Simulation summary

Q: What does PBEsol (partly with r2SCAN force constants) + T-matrix and Boltzmann transport give for yttrium on the indium site (Y_In) in zincblende indium phosphide (charge-neutral) (remark: the same calculation in r2SCAN missed its lab check)?
A: The κL at 300 K with 1 × 10¹⁷ defects/cm³ is 50.9 W/(m K), the lattice thermal conductivity at 300 K for a defect concentration of 1 × 10¹⁸ cm⁻³ is 48.9 W/(m K), the kL (300 K, defect conc. 1e19 cm⁻³) is 38.3 W/(m K), the lattice thermal conductivity κL (300 K, 1e20 defects/cm³) is 21.4 W/(m K) and the lattice part of the thermal conductivity at 300 K with 1 × 10²¹ defects per cm³ is 9.89 W/(m K).

Q: What does r2SCAN give for a Zn atom (bonded to 3 O; to 4 O without the defect; 1.80 Å from the defect) at an O vacancy (charge +2; the missing O was bonded to 1 In, 1 Ga and 1 Zn; nearest metals Ga at 1.8 Å, Zn at 1.8 Å, In at 2.2 Å, Zn at 2.8 Å and Zn at 3.3 Å) in low-density amorphous structure of InGaZnO4 at 5.53 grams per cubic centimetre (remark: not checked against measurements; a learned potential made the glass; without the cell's charged background, about 0.2 eV higher per unit of positive charge; with the core hole its sign may differ)?
A: The Zn 1s XPS binding energy shift (initial-state approximation) referenced to the mean of all Zn sites in the defect-free film is 0.39 eV and the Zn 1s BE shift (initial state only, same atom, defective minus pristine) is 0.44 eV.

Task: estimate the scalar-relativistic Hartree-Fock result for a free pair of neutral sodium and iridium atoms (lowest-energy state found, with respect to the isolated atoms) (remark: not checked against measurements; lacks spin-orbit coupling, which matters here).
Answer: interaction energy at a separation of 1.5 Å 12.65 eV, interaction energy at a separation of 1.6 Å 8.534 eV, interaction energy at a separation of 1.8 Å 3.938 eV, interaction energy at a separation of 2 Å 1.708 eV and interaction energy at a separation of 2.2 Å 0.557 eV

Task: estimate the RPBE on r2SCAN+rVV10 geometries result for the Mo/o-Hf0.5Zr0.5O2/Mo stack in short circuit ((001)-oriented Pca2_1 film, (110)-oriented metal) (8 cation planes thick, ordered alloy, bcc Mo strained to fit the film, abrupt single-domain model, polarization counted from cubic fluorite, with 1 O removed for each outermost cation at its top interface, polarized away from the top interface) (remark: the same calculation in HSE06 missed its lab check).
Answer: Φn (P pointing away from the interface) 1.22 eV, φBn at the interface where P points from the film into the electrode 1.37 eV, hole barrier Φh at the interface with negative bound polarization charge 2.93 eV and hole barrier Φh at the interface with positive bound polarization charge 2.78 eV

Task: estimate the RPBE on r2SCAN geometries result for Mo in solid solution in cubic hafnium nitride (HfN) in Fm-3m (chemical potentials bounded by the elemental phases or spontaneous vacancy formation, competing compounds not considered) (remark: not checked against measurements).
Answer: activation energy for interstitial diffusion at equilibrium under Hf-rich conditions, referenced to the most stable site 9.16 eV and activation energy for interstitial diffusion at equilibrium under N-rich conditions, referenced to the most stable site 9.93 eV

Task: estimate the RPBE on rescaled rev-vdW-DF2 geometries result for subsurface interstitial H under the stepped Ir(211) surface (1.4 H atoms/nm², most stable site 2.15 to 4.3 Å deep) (remark: the same calculation in rev-vdW-DF2 missed its lab check on pure metals).
Answer: ΔE_abs for ½ H2(g) → H(abs) (exothermic negative) 1.11 eV and energy relative to adsorbed H 1.74 eV

Task: estimate the LAK result for cubic LiRhAl2 in Fm-3m (cell and coordinates from the r²SCAN meta-GGA).
Answer: ρ₀λ product (constant mean free path approximation) 8.38 ×10⁻¹⁶ Ω m²

Q: What does RPBE//rev-vdW-DF2 give for CH3Br(a) → CH3(a) + Br(a) on the Si-terminated (112) face of the tetragonal polymorph of MoSi2?
A: The activation energy (Ea) relative to the adsorbed reactant state is 0.64 eV and the ETS − E(gas-phase reactant) is 0.68 eV.

Q: What does transition-state theory with Eckart tunneling on CCSD(T)//ωB97X-D3(BJ) give for the gas-phase protolysis SiH4 + HI → SiH3I + H2 (remark: the same calculation in ωB97M-V missed its lab check on rates; its basis overbinds saddles with such heavy atoms, so the barrier is probably too low)?
A: The log10 of the high-pressure-limit rate constant (cm³ molecule⁻¹ s⁻¹) at 100 °C is -35.2, the log10 of the high-pressure-limit rate constant (cm³ molecule⁻¹ s⁻¹) at 200 °C is -30.2, the log10 of the high-pressure-limit rate constant (cm³ molecule⁻¹ s⁻¹) at 300 °C is -26.9 and the log10 of the high-pressure-limit rate constant (cm³ molecule⁻¹ s⁻¹) at 400 °C is -24.6.

Task: estimate the scalar-relativistic r2SCAN result for a free pair of neutral argon and tellurium atoms (lowest-energy state found, with respect to the isolated atoms) (remark: not checked against measurements).
Answer: interaction energy at a separation of 2 Å 3.851 eV, interaction energy at a separation of 2.2 Å 2.157 eV, interaction energy at a separation of 2.4 Å 1.501 eV, interaction energy at a separation of 2.6 Å 0.894 eV, interaction energy at a separation of 2.8 Å 0.452 eV and interaction energy at a separation of 3 Å 0.217 eV

Task: estimate the r2SCAN result for an In atom (bonded to 5 O; 3.22 Å from the defect) at interstitial H (charge -1; as H on metal; nearest metals Zn at 1.6 Å, In at 1.8 Å, In at 3.2 Å, In at 3.4 Å and Ga at 3.5 Å) in amorphous In-Ga-Zn oxide (In:Ga:Zn = 2:1:1) (remark: not checked against measurements; a learned potential made the glass; usually not the lowest form at this charge; includes a lasting rearrangement of the glass; without the cell's charged background, about 0.2 eV higher per unit of positive charge; with the core hole its sign may differ).
Answer: In 1s XPS binding energy shift (initial-state approximation) referenced to the mean of all In sites in the defect-free film 0.63 eV and In 1s BE shift (initial state only, same atom, defective minus pristine) 0.09 eV

Task: estimate the r2SCAN-D4//ωB97X-D3(BJ) result for dissociative electron attachment to gas-phase SnF(OH) yielding Sn(OH)⁻ + F (remark: not checked against measurements).
Answer: 0 K thermochemical threshold energy 4.37 eV